Calculated properties

## Ru5ZnAl7 (No. 129)
DFT (r2SCAN) results
√⟨v_F²⟩: 5.92 10⁵ m/s
plasma energy along the a direction: 4.97 eV
plasma frequency for light polarized along b: 4.97 eV
unscreened plasma frequency along c: 1.28 eV

## AcAl2 (I41/amd)
DFT (r2SCAN) results
√⟨v_F²⟩: 4.76 10⁵ m/s
plasma energy along the a direction: 3.65 eV
plasma frequency for light polarized along b: 3.65 eV
unscreened plasma frequency along c: 3.63 eV